Simulation summary

| crystal | space group | case | method | result |
|---|---|---|---|---|
| Y6AuSe5 | C2/m, monoclinic | P substitutional on Se (site 3 of 3), 6.67% P-doped | r2SCAN | density of states N(E) averaged over approximately E_F ± 0.4 eV 0.368 states/eV per atom |
| Mg5In2Ga | C2/m, monoclinic | neutral Mg self-interstitial, 32 atoms per supercell | r2SCAN | maximum host-atom displacement 2.784 Å |